Crystal & Symmetry & Functional & Remark & Result \\
\hline
monoclinic BiIn$_2$GaS$_6$ & P2$_1$/m, No. 11 & r2SCAN+rVV10 & - & hole density of states mass 4.4 m_e; effective density of valence states at 300 K 2.3e+20 per cm³; distance to the next valence band 0.06 eV \\
Sr2MgPd4Sb3 & P-4m2 & r2SCAN meta-GGA & - & calculated band gap with spin-orbit coupling 0.00 eV \\
orthorhombic La$_3$GeSe$_2$ & Immm, No. 71 & r2SCAN+rVV10 & - & energy of formation -1.93 eV per atom \\
orthorhombic TiTa$_2$Rh$_3$ & Cmmm, No. 65 & r2SCAN meta-GGA & - & calculated band gap 0.00 eV \\
orthorhombic V$_5$Si & Cmmm, No. 65 & r2SCAN meta-GGA & - & reflectance (450 nm) 55 %; reflectance (550 nm) 52 %; reflectance (633 nm) 53 %; reflectance (650 nm) 53 % \\
Hf3Cu2Al3 & Cmcm & r2SCAN meta-GGA & - & interband ε2 (3 eV) 10; interband ε2 (5 eV) 9.9 \\
Tl2Sn(PO4)2 & P-3 & r2SCAN meta-GGA & - & energy above hull 0.0 meV/atom; cohesive energy 4.85 eV/atom; density 5.71 g/cm³; formation energy with spin-orbit coupling -1.980 eV/atom \\
orthorhombic SrBi$_2$Te$_4$ & Cmcm, No. 63 & r2SCAN+rVV10 & - & quadrupole coupling size (Bi) 119 MHz; highest NQR line (Bi) 19.8 MHz \\
CoBiSb & Pmn21 & r2SCAN meta-GGA & metallic, and in good metals electrons carry most of the heat & bulk over shear modulus 1.77; longitudinal sound speed 4.08 km/s; transverse sound speed 2.32 km/s; mean sound speed 2.58 km/s; Debye temperature 276 K; minimum lattice thermal conductivity 0.63 W/(m K) \\
tetragonal Mg$_2$TiRh$_4$Ga & P4/mmm, No. 123 & r2SCAN meta-GGA & - & mean Bader basin volume (Mg) 4.9 Å³; mean Bader basin volume (Ti) 9.3 Å³; mean Bader basin volume (Rh) 20.5 Å³; mean Bader basin volume (Ga) 12.5 Å³ \\
monoclinic V$_3$CSe$_3$ & P2$_1$/m, No. 11 & HSE06 hybrid DFT & - & calculated least direct gap 0.10 eV \\
rhombohedral Pa$_2$AmO$_7$ & R-3m, No. 166 & HSE06 hybrid DFT & - & calculated band gap 2.19 eV \\
monoclinic RbGa$_2$P$_5$O$_{16}$ & Pc, No. 7 & r2SCAN meta-GGA & - & electron density of states mass 0.52 m_e; effective density of conduction states at 300 K 9.4e+18 per cm³; distance to the next conduction band 1.18 eV; hole mass 12 m_e; hole density of states mass 8.5 m_e; effective density of valence states at 300 K 6.3e+20 per cm³ \\
orthorhombic Sr$_3$ZnO$_4$ & Cmmm, No. 65 & r2SCAN meta-GGA & - & mean Bader basin volume (Sr) 16.2 Å³; mean Bader basin volume (Zn) 12.7 Å³; mean Bader basin volume (O) 15.8 Å³ \\
La4Ag2Au3 & C2/m & r2SCAN meta-GGA & - & energy of formation -0.60 eV per atom \\
triclinic C$_{10}$H$_7$ClN$_4$O$_7$ & P-1, No. 2 & HSE06 hybrid DFT & - & calculated band gap 3.72 eV \\